Relaxed structures from a DFT study of Sc on Si's site at the Si core of the Frank partial of vacancy type in SiC (P63mc)

They can include metastable forms and reference structures, such as a clean host or a free molecule. Learned potentials proposed many of the starting structures, and made any amorphous part.

The defect in the perfect supercell (C384ScSi383, net moment 1 μB), relaxed in r2SCAN:
768
Lattice="15.992 -20.1532 0 15.992 20.1532 0 0 0 12.3107" pbc="T T T"
Si 17.762 -17.619 0.004
C 17.785 -15.721 0
Si 15.991 -15.123 0.001
C 10.66 -13.226 0
C 15.992 -13.227 0
C 21.324 -13.226 0
Si 14.215 -12.596 0
Si 19.546 -12.594 0
C 8.884 -10.702 0
C 14.215 -10.7 0
C 19.546 -10.7 0
Si 10.661 -10.077 0
Si 15.992 -10.077 0
Si 21.323 -10.077 0
C 10.662 -8.189 0
C 15.992 -8.188 0
C 21.322 -8.189 0
Si 7.111 -7.56 0
Si 12.44 -7.558 0
Si 17.769 -7.558 0
Si 23.099 -7.558 0
C 7.113 -5.665 0
C 12.44 -5.663 0
C 17.769 -5.663 0
C 23.098 -5.664 0
Si 5.337 -5.044 0.001
Si 10.665 -5.04 0
Si 15.993 -5.04 0
Si 21.321 -5.04 0
Si 26.65 -5.039 0
C 5.339 -3.154 0
C 10.665 -3.151 0
C 15.992 -3.151 0
C 21.32 -3.151 0
C 26.649 -3.15 0
Si 3.562 -2.529 0.003
Si 8.89 -2.521 0.001
Si 14.217 -2.52 0
Si 19.544 -2.52 0
Si 24.871 -2.519 0
C 29.982 -0.693 0.005
C 3.558 -0.631 0.002
C 8.892 -0.626 0.001
C 14.216 -0.625 0
C 19.542 -0.625 0
C 24.863 -0.625 0
Si 5.342 -0.001 0.003
Si 10.667 -0.001 0.001
Si 15.992 -0.001 0
Si 21.318 -0.001 0
Si 26.639 -0.003 0.002
C 5.335 1.888 0.001
C 10.665 1.888 0.001
C 15.992 1.888 0
C 21.32 1.888 0
C 26.648 1.887 0.001
Si 7.112 2.519 0.001
Si 12.441 2.519 0
Si 17.768 2.519 0
Si 23.097 2.519 0
Si 28.427 2.519 0.002
C 7.11 4.414 0
C 12.44 4.414 0
C 17.769 4.413 0
C 23.098 4.413 0
C 28.429 4.416 0
Si 5.333 5.039 0.001
Si 10.663 5.037 0
Si 15.992 5.037 0
Si 21.322 5.037 0
Si 26.653 5.037 0
C 10.662 6.926 0
C 15.992 6.926 0
C 21.322 6.926 0
Si 8.885 7.557 0
Si 14.215 7.557 0
Si 19.546 7.556 0
Si 24.876 7.557 0
C 8.884 9.451 0
C 14.215 9.451 0
C 19.546 9.451 0
Si 10.661 10.075 0
Si 15.992 10.074 0
Si 21.324 10.072 0
C 10.66 11.963 0
C 15.992 11.963 -0.001
C 21.326 11.96 0
Si 12.436 12.593 0
Si 17.767 12.595 0
C 12.435 14.487 -0.001
C 17.768 14.494 -0.001
Si 14.156 17.629 -0.001
Si 15.104 -17.625 1.531
Si 13.324 -15.111 1.542
Si 18.661 -15.109 1.539
C 13.323 -13.222 1.539
C 18.66 -13.222 1.541
Si 11.548 -12.594 1.539
Si 16.88 -12.595 1.538
C 11.549 -10.7 1.539
C 16.881 -10.7 1.539
C 22.211 -10.701 1.539
Si 7.997 -10.079 1.539
Si 13.327 -10.077 1.539
Si 18.657 -10.077 1.539
C 7.998 -8.19 1.539
C 13.327 -8.189 1.539
C 18.657 -8.188 1.539
C 23.987 -8.19 1.539
Si 9.775 -7.559 1.539
Si 15.104 -7.558 1.539
Si 20.434 -7.558 1.539
Si 25.763 -7.559 1.539
C 9.776 -5.664 1.539
C 15.105 -5.663 1.539
C 20.433 -5.663 1.539
C 25.763 -5.664 1.539
Si 8 -5.041 1.539
Si 13.329 -5.04 1.539
Si 18.657 -5.039 1.539
Si 23.986 -5.04 1.539
C 2.684 -3.168 1.541
C 8.002 -3.152 1.539
C 13.329 -3.151 1.539
C 18.656 -3.151 1.539
C 23.984 -3.151 1.54
Si 6.227 -2.521 1.54
Si 11.553 -2.52 1.539
Si 16.88 -2.52 1.539
Si 22.207 -2.52 1.539
Si 27.53 -2.517 1.545
C 6.229 -0.626 1.541
C 11.554 -0.625 1.539
C 16.88 -0.625 1.539
C 22.204 -0.625 1.54
Si 8.004 -0.001 1.539
Si 13.329 -0.001 1.539
Si 18.655 -0.001 1.539
Si 23.979 -0.001 1.541
Si 29.276 -0.005 1.548
C 2.671 1.889 1.542
C 8.001 1.888 1.54
C 13.329 1.888 1.539
C 18.656 1.888 1.539
C 23.983 1.888 1.54
C 29.312 1.888 1.541
Si 4.445 2.521 1.542
Si 9.777 2.519 1.539
Si 15.105 2.519 1.539
Si 20.432 2.519 1.539
Si 25.761 2.519 1.54
C 4.447 4.415 1.54
C 9.775 4.414 1.539
C 15.104 4.413 1.539
C 20.433 4.414 1.539
C 25.762 4.414 1.539
Si 7.998 5.038 1.539
Si 13.328 5.037 1.539
Si 18.657 5.037 1.539
Si 23.987 5.037 1.539
C 7.997 6.926 1.539
C 13.327 6.926 1.539
C 18.657 6.926 1.539
C 23.987 6.926 1.539
Si 6.22 7.557 1.539
Si 11.55 7.557 1.539
Si 16.881 7.556 1.539
Si 22.211 7.556 1.539
C 11.55 9.452 1.539
C 16.881 9.451 1.538
C 22.212 9.45 1.539
Si 7.996 10.075 1.539
Si 13.327 10.075 1.539
Si 18.658 10.075 1.538
C 13.327 11.965 1.538
C 18.658 11.964 1.538
Si 15.104 12.597 1.536
Si 20.438 12.591 1.539
C 15.104 14.497 1.535
C 20.441 14.483 1.539
Si 13.319 15.107 1.543
Si 18.666 15.105 1.54
C 15.095 -15.724 1.551
C 29.306 -3.168 1.551
C 27.498 -0.624 1.562
Si 2.692 -0.002 1.573
Si 16.91 17.625 1.586
C 1 -0.696 1.738
C 15.99 -18.264 3.081
Si 17.767 -17.634 3.077
C 17.768 -15.738 3.077
Si 15.989 -15.11 3.079
C 10.66 -13.226 3.078
C 15.993 -13.222 3.08
C 21.324 -13.227 3.079
Si 14.215 -12.594 3.078
Si 19.547 -12.594 3.079
C 8.884 -10.701 3.078
C 14.215 -10.7 3.078
C 19.546 -10.7 3.079
Si 10.662 -10.078 3.078
Si 15.992 -10.077 3.078
Si 21.323 -10.077 3.078
C 10.662 -8.189 3.078
C 15.992 -8.188 3.078
C 21.322 -8.189 3.078
Si 7.11 -7.56 3.078
Si 12.44 -7.558 3.078
Si 17.769 -7.558 3.078
Si 23.098 -7.558 3.078
C 7.112 -5.665 3.078
C 12.44 -5.663 3.078
C 17.769 -5.663 3.078
C 23.098 -5.664 3.078
Si 5.336 -5.042 3.078
Si 10.665 -5.04 3.078
Si 15.993 -5.04 3.078
Si 21.321 -5.04 3.078
Si 26.649 -5.042 3.079
C 5.341 -3.154 3.08
C 10.666 -3.151 3.078
C 15.992 -3.151 3.078
C 21.32 -3.151 3.078
C 26.645 -3.154 3.081
Si 3.567 -2.52 3.081
Si 8.89 -2.52 3.078
Si 14.217 -2.52 3.078
Si 19.544 -2.52 3.078
Si 24.869 -2.52 3.08
C 3.597 -0.626 3.099
C 8.891 -0.625 3.078
C 14.217 -0.625 3.078
C 19.542 -0.625 3.078
C 24.857 -0.625 3.085
C 30.202 -0.629 3.08
Si 0.002 -0.001 3.107
Si 5.356 0.001 3.088
Si 10.667 -0.001 3.078
Si 15.992 -0.001 3.078
Si 21.317 -0.001 3.079
Si 26.629 0.001 3.089
C 5.339 1.889 3.08
C 10.665 1.888 3.078
C 15.992 1.888 3.078
C 21.319 1.888 3.078
C 26.645 1.89 3.082
Si 7.114 2.521 3.079
Si 12.441 2.519 3.078
Si 17.768 2.519 3.078
Si 23.096 2.519 3.078
Si 28.425 2.52 3.077
C 7.111 4.415 3.079
C 12.44 4.413 3.078
C 17.768 4.413 3.078
C 23.097 4.414 3.078
C 28.425 4.415 3.08
Si 5.333 5.038 3.079
Si 10.663 5.037 3.078
Si 15.992 5.037 3.078
Si 21.321 5.037 3.078
Si 26.651 5.038 3.079
C 10.662 6.926 3.078
C 15.992 6.926 3.077
C 21.322 6.926 3.078
Si 8.885 7.557 3.078
Si 14.215 7.556 3.077
Si 19.546 7.556 3.078
Si 24.876 7.557 3.078
C 8.884 9.451 3.078
C 14.215 9.451 3.077
C 19.546 9.451 3.077
Si 10.661 10.074 3.078
Si 15.992 10.075 3.077
Si 21.324 10.074 3.078
C 10.659 11.962 3.078
C 15.992 11.965 3.076
C 21.325 11.962 3.078
Si 12.436 12.591 3.079
Si 17.77 12.593 3.078
C 12.434 14.483 3.08
C 17.77 14.486 3.078
Si 15.989 15.105 3.082
C 15.985 16.983 3.09
Si 14.211 17.629 3.079
Si 15.099 -17.63 4.614
C 15.101 -15.736 4.618
Si 13.324 -15.114 4.617
Si 18.657 -15.116 4.615
C 13.326 -13.226 4.617
C 18.658 -13.226 4.617
Si 11.549 -12.596 4.616
Si 16.881 -12.593 4.617
C 11.55 -10.701 4.617
C 16.881 -10.699 4.617
C 22.211 -10.702 4.617
Si 7.997 -10.079 4.617
Si 13.327 -10.077 4.617
Si 18.658 -10.076 4.617
C 7.998 -8.19 4.617
C 13.327 -8.189 4.617
C 18.657 -8.188 4.617
C 23.987 -8.19 4.617
Si 9.775 -7.559 4.617
Si 15.104 -7.558 4.617
Si 20.434 -7.558 4.617
Si 25.763 -7.56 4.617
C 9.776 -5.664 4.617
C 15.105 -5.663 4.617
C 20.433 -5.664 4.616
C 25.761 -5.666 4.617
Si 8.001 -5.041 4.617
Si 13.329 -5.04 4.617
Si 18.657 -5.039 4.617
Si 23.984 -5.041 4.617
C 2.668 -3.151 4.616
C 8.004 -3.152 4.617
C 13.329 -3.151 4.617
C 18.656 -3.151 4.617
C 23.982 -3.152 4.618
C 29.313 -3.154 4.618
Si 6.229 -2.521 4.618
Si 11.554 -2.52 4.617
Si 16.88 -2.52 4.617
Si 22.206 -2.52 4.617
Si 27.535 -2.521 4.617
C 6.239 -0.626 4.623
C 11.555 -0.625 4.616
C 16.879 -0.625 4.617
C 22.201 -0.625 4.619
C 27.532 -0.625 4.619
Si 2.672 -0.001 4.62
Si 8.01 -0.001 4.62
Si 13.33 -0.001 4.616
Si 18.654 -0.001 4.617
Si 23.976 0 4.62
Si 29.309 -0.001 4.616
C 2.667 1.887 4.617
C 8.002 1.888 4.618
C 13.329 1.888 4.617
C 18.655 1.888 4.617
C 23.982 1.889 4.618
C 29.314 1.888 4.617
Si 4.445 2.519 4.617
Si 9.778 2.519 4.617
Si 15.105 2.519 4.617
Si 20.432 2.519 4.617
Si 25.759 2.521 4.618
C 4.443 4.413 4.617
C 9.776 4.414 4.617
C 15.104 4.413 4.617
C 20.433 4.414 4.617
C 25.761 4.415 4.618
Si 7.999 5.038 4.617
Si 13.328 5.037 4.616
Si 18.657 5.037 4.616
Si 23.985 5.038 4.617
C 7.997 6.926 4.617
C 13.327 6.925 4.616
C 18.657 6.926 4.616
C 23.987 6.926 4.617
Si 6.22 7.557 4.617
Si 11.55 7.556 4.616
Si 16.88 7.556 4.616
Si 22.211 7.556 4.617
C 11.549 9.45 4.616
C 16.881 9.451 4.615
C 22.211 9.451 4.617
Si 7.995 10.075 4.617
Si 13.326 10.072 4.617
Si 18.658 10.074 4.616
C 13.325 11.96 4.617
C 18.658 11.962 4.616
Si 15.101 12.589 4.617
Si 20.436 12.593 4.616
C 15.099 14.481 4.618
C 20.436 14.489 4.616
Si 13.322 15.11 4.617
Si 18.659 15.112 4.616
Si 16.88 17.632 4.62
C 0.891 -0.627 4.65
C 15.987 -18.261 6.156
Si 17.768 -17.634 6.154
C 17.768 -15.74 6.156
Si 15.991 -15.113 6.154
C 10.66 -13.226 6.155
C 15.993 -13.225 6.155
C 21.324 -13.227 6.156
Si 14.215 -12.595 6.155
Si 19.546 -12.596 6.155
C 8.885 -10.702 6.155
C 14.216 -10.7 6.155
C 19.546 -10.701 6.155
Si 10.662 -10.078 6.155
Si 15.992 -10.076 6.155
Si 21.322 -10.078 6.155
C 10.663 -8.189 6.155
C 15.992 -8.188 6.155
C 21.322 -8.189 6.155
Si 7.109 -7.559 6.155
Si 12.44 -7.558 6.155
Si 17.769 -7.557 6.155
Si 23.098 -7.559 6.155
C 7.111 -5.664 6.155
C 12.441 -5.663 6.155
C 17.769 -5.663 6.155
C 23.096 -5.665 6.155
Si 5.334 -5.041 6.155
Si 10.665 -5.04 6.155
Si 15.993 -5.039 6.155
Si 21.32 -5.04 6.155
Si 26.649 -5.041 6.155
C 5.336 -3.152 6.155
C 10.667 -3.152 6.155
C 15.992 -3.151 6.155
C 21.318 -3.152 6.155
C 26.647 -3.153 6.155
Si 3.56 -2.521 6.153
Si 8.893 -2.521 6.155
Si 14.217 -2.52 6.155
Si 19.543 -2.52 6.155
Si 24.87 -2.52 6.155
C 3.566 -0.627 6.154
C 8.898 -0.626 6.156
C 14.216 -0.625 6.156
C 19.54 -0.625 6.156
C 24.868 -0.625 6.156
C 30.199 -0.626 6.157
Si 5.343 -0.001 6.155
Si 10.671 -0.001 6.156
Si 15.992 -0.001 6.156
Si 21.314 -0.001 6.156
Si 26.645 0 6.155
Si 31.97 0.009 6.151
C 5.336 1.887 6.156
C 10.666 1.888 6.156
C 15.992 1.888 6.155
C 21.318 1.888 6.156
C 26.647 1.889 6.156
Si 7.113 2.519 6.155
Si 12.442 2.519 6.156
Si 17.768 2.519 6.155
Si 23.094 2.52 6.156
Si 28.425 2.52 6.155
C 7.11 4.414 6.156
C 12.44 4.414 6.155
C 17.769 4.413 6.155
C 23.096 4.414 6.155
C 28.427 4.415 6.155
Si 5.332 5.037 6.155
Si 10.664 5.037 6.155
Si 15.992 5.037 6.155
Si 21.321 5.037 6.155
Si 26.65 5.039 6.155
C 10.662 6.925 6.155
C 15.992 6.926 6.155
C 21.322 6.926 6.155
Si 8.885 7.557 6.155
Si 14.215 7.555 6.155
Si 19.545 7.556 6.155
Si 24.876 7.557 6.155
C 14.215 9.449 6.155
C 8.884 9.451 6.155
C 19.546 9.451 6.155
Si 10.661 10.074 6.155
Si 15.992 10.072 6.155
Si 21.323 10.074 6.155
C 10.66 11.962 6.155
C 15.992 11.96 6.154
C 21.324 11.963 6.155
Si 12.436 12.592 6.155
Si 17.769 12.592 6.154
C 12.434 14.486 6.154
C 17.769 14.488 6.154
Si 15.989 15.107 6.153
C 15.988 16.995 6.153
Si 14.21 17.631 6.154
Si 15.096 -17.625 7.692
C 15.101 -15.734 7.692
Si 13.323 -15.113 7.694
Si 18.657 -15.115 7.695
C 13.326 -13.225 7.694
C 18.658 -13.226 7.694
Si 11.549 -12.595 7.695
Si 16.881 -12.593 7.694
C 11.55 -10.701 7.694
C 16.881 -10.699 7.694
C 22.211 -10.702 7.694
Si 7.997 -10.079 7.694
Si 13.327 -10.077 7.694
Si 18.658 -10.076 7.694
C 7.998 -8.19 7.694
C 13.327 -8.189 7.694
C 18.657 -8.188 7.694
C 23.987 -8.19 7.694
Si 9.775 -7.559 7.694
Si 15.104 -7.558 7.694
Si 20.434 -7.558 7.694
Si 25.763 -7.56 7.694
C 9.777 -5.664 7.694
C 15.105 -5.663 7.694
C 20.433 -5.663 7.694
C 25.761 -5.666 7.693
Si 8.001 -5.041 7.693
Si 13.329 -5.04 7.694
Si 18.657 -5.039 7.694
Si 23.984 -5.041 7.694
C 2.669 -3.153 7.693
C 8.004 -3.153 7.693
C 13.329 -3.151 7.695
C 18.656 -3.151 7.695
C 23.982 -3.152 7.693
C 29.313 -3.154 7.691
Si 6.23 -2.522 7.692
Si 11.554 -2.52 7.695
Si 16.88 -2.52 7.695
Si 22.206 -2.52 7.693
Si 27.534 -2.521 7.693
C 0.897 -0.633 7.664
C 6.238 -0.627 7.688
C 11.555 -0.625 7.695
C 16.879 -0.625 7.695
C 22.201 -0.625 7.692
C 27.531 -0.626 7.693
Si 2.678 0.001 7.686
Si 8.011 0 7.692
Si 13.33 -0.001 7.695
Si 18.654 -0.001 7.695
Si 23.976 0 7.691
Si 29.305 0 7.693
C 2.668 1.887 7.694
C 8.002 1.888 7.694
C 13.329 1.888 7.695
C 18.655 1.888 7.695
C 23.982 1.888 7.693
C 29.313 1.889 7.695
Si 4.447 2.519 7.694
Si 9.778 2.52 7.694
Si 15.105 2.519 7.695
Si 20.432 2.519 7.695
Si 25.759 2.521 7.693
C 4.443 4.413 7.695
C 9.776 4.414 7.694
C 15.104 4.413 7.694
C 20.433 4.414 7.695
C 25.761 4.415 7.693
Si 7.999 5.038 7.694
Si 13.328 5.037 7.694
Si 18.657 5.037 7.694
Si 23.985 5.038 7.694
C 7.997 6.926 7.694
C 13.327 6.925 7.694
C 18.657 6.926 7.694
C 23.987 6.926 7.694
Si 6.22 7.557 7.694
Si 11.55 7.556 7.694
Si 16.88 7.556 7.694
Si 22.21 7.556 7.694
C 11.549 9.45 7.694
C 16.881 9.451 7.694
C 22.211 9.451 7.694
Si 7.995 10.075 7.694
Si 13.326 10.072 7.694
Si 18.658 10.073 7.694
C 13.325 11.959 7.693
C 18.658 11.962 7.693
Si 15.101 12.588 7.692
Si 20.436 12.592 7.694
C 15.098 14.48 7.689
C 20.437 14.488 7.694
Si 13.321 15.109 7.692
Si 18.659 15.109 7.692
Si 16.881 17.624 7.684
C 15.988 -18.258 9.229
Si 17.77 -17.632 9.232
C 17.768 -15.737 9.235
Si 15.988 -15.108 9.231
C 10.66 -13.226 9.233
C 15.993 -13.221 9.231
C 21.324 -13.226 9.232
Si 14.215 -12.594 9.233
Si 19.547 -12.594 9.232
C 8.884 -10.701 9.233
C 14.215 -10.699 9.233
C 19.546 -10.7 9.232
Si 10.662 -10.077 9.233
Si 15.992 -10.077 9.233
Si 21.323 -10.077 9.233
C 10.662 -8.189 9.233
C 15.992 -8.188 9.233
C 21.322 -8.189 9.233
Si 7.111 -7.561 9.233
Si 12.44 -7.558 9.233
Si 17.769 -7.558 9.233
Si 23.098 -7.558 9.233
C 7.113 -5.666 9.232
C 12.44 -5.663 9.233
C 17.769 -5.663 9.233
C 23.098 -5.664 9.233
Si 5.337 -5.045 9.232
Si 10.665 -5.04 9.233
Si 15.993 -5.04 9.233
Si 21.321 -5.04 9.233
Si 26.648 -5.042 9.231
C 5.343 -3.156 9.23
C 10.666 -3.151 9.233
C 15.992 -3.151 9.233
C 21.32 -3.151 9.233
C 26.644 -3.154 9.229
Si 3.571 -2.527 9.225
Si 8.891 -2.521 9.233
Si 14.217 -2.52 9.233
Si 19.543 -2.52 9.233
Si 24.868 -2.52 9.23
C 3.6 -0.631 9.206
C 8.892 -0.625 9.234
C 14.217 -0.625 9.234
C 19.542 -0.625 9.233
C 24.857 -0.626 9.227
C 30.199 -0.63 9.235
Si 5.365 0.003 9.226
Si 10.667 -0.001 9.234
Si 15.992 -0.001 9.234
Si 21.317 -0.001 9.233
Si 26.628 0.001 9.223
Si 31.965 0.018 9.175
C 5.34 1.889 9.232
C 10.665 1.888 9.233
C 15.992 1.888 9.233
C 21.319 1.888 9.233
C 26.645 1.89 9.23
Si 7.115 2.522 9.233
Si 12.441 2.519 9.233
Si 17.768 2.519 9.233
Si 23.096 2.519 9.233
Si 28.423 2.521 9.235
C 7.111 4.415 9.233
C 12.44 4.413 9.233
C 17.769 4.413 9.233
C 23.097 4.414 9.233
C 28.425 4.416 9.231
Si 5.334 5.039 9.232
Si 10.663 5.037 9.233
Si 15.992 5.037 9.233
Si 21.321 5.037 9.233
Si 26.65 5.038 9.233
C 10.662 6.926 9.233
C 15.992 6.926 9.233
C 21.322 6.926 9.233
Si 8.885 7.557 9.233
Si 14.215 7.556 9.233
Si 19.546 7.556 9.233
Si 24.876 7.557 9.233
C 8.884 9.451 9.233
C 14.215 9.45 9.233
C 19.546 9.451 9.233
Si 10.66 10.074 9.233
Si 15.992 10.074 9.233
Si 21.324 10.073 9.232
C 10.659 11.962 9.233
C 15.991 11.963 9.233
C 21.325 11.961 9.232
Si 12.436 12.591 9.231
Si 17.77 12.59 9.231
C 12.433 14.483 9.229
C 17.77 14.484 9.231
Si 15.987 15.095 9.225
C 15.982 16.977 9.212
Si 14.207 17.625 9.231
C 1.057 -0.729 10.481
Si 2.734 0.013 10.746
Si 16.912 17.582 10.72
Si 15.1 -17.617 10.781
C 15.094 -15.72 10.759
Si 13.322 -15.109 10.769
Si 18.661 -15.109 10.773
C 13.323 -13.221 10.772
C 18.66 -13.222 10.77
Si 11.548 -12.594 10.772
Si 16.88 -12.595 10.773
C 11.549 -10.699 10.772
C 16.881 -10.7 10.772
C 22.211 -10.701 10.772
Si 7.997 -10.079 10.772
Si 13.327 -10.077 10.772
Si 18.657 -10.077 10.772
C 7.998 -8.19 10.772
C 13.327 -8.188 10.772
C 18.657 -8.188 10.772
C 23.987 -8.19 10.772
Si 9.775 -7.559 10.772
Si 15.104 -7.558 10.772
Si 20.434 -7.558 10.772
Si 25.763 -7.559 10.772
C 9.776 -5.664 10.772
C 15.105 -5.663 10.772
C 20.433 -5.663 10.772
C 25.763 -5.664 10.772
Si 8.001 -5.041 10.772
Si 13.329 -5.04 10.772
Si 18.657 -5.039 10.772
Si 23.985 -5.04 10.772
C 2.692 -3.175 10.767
C 8.002 -3.152 10.772
C 13.329 -3.151 10.772
C 18.656 -3.151 10.772
C 23.984 -3.151 10.772
C 29.305 -3.168 10.759
Si 6.227 -2.522 10.772
Si 11.553 -2.52 10.772
Si 16.88 -2.52 10.772
Si 22.207 -2.52 10.772
Si 27.529 -2.518 10.766
C 6.229 -0.626 10.773
C 11.554 -0.625 10.773
C 16.88 -0.625 10.772
C 22.204 -0.625 10.772
C 27.498 -0.625 10.751
Si 8.006 -0.001 10.774
Si 13.329 -0.001 10.772
Si 18.655 -0.001 10.772
Si 23.979 -0.001 10.771
Si 29.272 -0.003 10.772
C 2.673 1.892 10.77
C 8.001 1.888 10.772
C 13.329 1.888 10.772
C 18.656 1.888 10.772
C 23.983 1.888 10.772
C 29.311 1.889 10.77
Si 4.45 2.525 10.772
Si 9.777 2.519 10.772
Si 15.105 2.519 10.772
Si 20.432 2.519 10.772
Si 25.761 2.519 10.772
C 4.447 4.417 10.771
C 9.775 4.414 10.772
C 15.104 4.413 10.772
C 20.433 4.413 10.772
C 25.762 4.414 10.772
Si 7.998 5.038 10.772
Si 13.328 5.037 10.772
Si 18.657 5.037 10.772
Si 23.987 5.037 10.772
C 7.997 6.926 10.772
C 13.327 6.926 10.772
C 18.657 6.926 10.772
C 23.987 6.926 10.772
Si 6.22 7.557 10.772
Si 11.55 7.557 10.772
Si 16.881 7.556 10.772
Si 22.211 7.556 10.772
C 11.55 9.451 10.772
C 16.881 9.451 10.772
C 22.212 9.45 10.771
Si 7.996 10.075 10.772
Si 13.327 10.075 10.772
Si 18.658 10.074 10.772
C 13.326 11.964 10.771
C 18.658 11.964 10.772
Si 15.103 12.595 10.774
Si 20.439 12.589 10.772
C 15.103 14.494 10.774
C 20.443 14.482 10.771
Si 13.319 15.105 10.767
Si 18.668 15.095 10.77
C 15.993 -18.14 12.307
Si 15.992 15.132 12.309
C 15.993 17.062 12.307
Sc 16.015 20.021 12.266
